Simulation summary

r2SCAN gives Li3CdSi in Cmcm a Li–Li nearest-neighbor distance of 2.62 Å, a nearest-neighbour bond length d(Cd–Si) of 2.68 Å and a nearest-neighbour bond length d(Li–Si) of 2.68 Å.

r²SCAN+rVV10 gives In2TiTa2Se6 in C2/m a nearest-neighbour bond length d(Ti–Se) of 2.55 Å, a nearest-neighbour bond length d(Ta–Se) of 2.56 Å and a nearest-neighbour bond length d(In–Se) of 2.92 Å.